crystal; symmetry; case; functional; calculated smallest direct gap [eV]; observed
rocksalt SrO; Fm-3m; 20 GPa; DFT-PBEsol; 3.019; SrO (NaCl structure, Fm-3m) at ambient pressure: smallest direct gap = 5.79 eV (2 K, at X)
α-GeTe; R3m; biaxially strained by -1.5% in the (0001) plane; HSE06@PBE; 0.682; -
cubic SrHF; F-43m; -; GW (G₀W₀@PBE); 7.724; -
trigonal AuCu5I6; P3m1; under biaxial strain of +2% in the (11-20) plane, other dimensions fixed; DFT-PBE; 1.121; -
rhombohedral ordered Ga0.5Al0.5Sb; R3m; biaxially strained by -1% in the (0001) plane; HSE06@PBE; 1.248; -
monoclinic ordered Sn0.5Si0.5Se2; C2; biaxially strained by -3% in the (010) plane; HSE06@PBE; 1.666; -
monoclinic GaAl2B3N6; Cm; -; DFT-PBEsol; 4.118; -
rhombohedral ordered Ga0.5Al0.125In0.375As; R3m; -; DFT-HSE06; 1.015; -